Computed values

* Sn2SO, sheet, +1% biaxial strain in its plane: SCAN (remark: doubtful) electron affinity 3.53 eV
* YInN2 [P4/nmm]: AM05 hole eff. mass (directional harmonic avg.) 0.709 m0
* MgCu2-type ScAl2: LDA mean density of states in a window of roughly ±0.2 eV centred on E_F 0.605 states/eV per atom
* TiMoNi4 [F-43m]: PET-OMat-S (machine-learned potential) formation energy per atom -0.15 eV atom⁻¹
* LiCoSc2 [Fm-3m]: r²SCAN average volume per atom 16.5 Å3/atom
* Al3P2As [P3m1], -2.4% (0001) biaxial strain: HSE06@PBE theoretical minimum direct band gap 3.137 eV
* Mn2BiCl [P-6m2]: PBE+U magnetic moment 0.00 μB per atom
* LaCo2F8 [I-42m]: PBE+U maximum site-projected spin moment 3.080 Bohr magnetons
* Tl3As5O9 [P31m]: mBJ (remark: doubtful) CBM effective mass 0.61 m0
* VWSSe3 [P3m1], +2% (0001) biaxial strain: PBE+D3(BJ) lattice constant a 3.311 Å, c lattice constant 12.32 Å, ρ 7.149 g/cm³, mean nearest-neighbour distance 2.479 Å, d_min(S–first shell) 2.431 Å, longest S–neighbour distance in the first coordination sphere 2.431 Å
* ZrN [P63/mmc], +1.6% biaxial strain in the (0001) plane, other dimensions held: r²SCAN (remark: doubtful) avg. Fermi velocity v_F 4.579 10⁵ m/s
* Zr5CuSn3 [P6_3/mcm], uniaxial [0001] strain of +3%: GGA-PBEsol theoretical band-gap energy 0.00 eV
* InBP2 [R3m], under an applied pressure of 6 GPa: GGA-PBEsol relative volume change -6.898 %
* AgCuS [Pnma], +0.5% uniaxial strain along [010]: WC hole eff. mass (directional harmonic avg.) 0.543 m0
* SnGe5 [C2/m], -0.5% (001) biaxial strain: GFN1-xTB (tight binding) average volume per atom 25.3 Å3/atom
* AgNi4In [P-6m2]: GGA-PBE (remark: doubtful) mean density of states in a window of roughly ±0.2 eV centred on E_F 0.840 states/eV per atom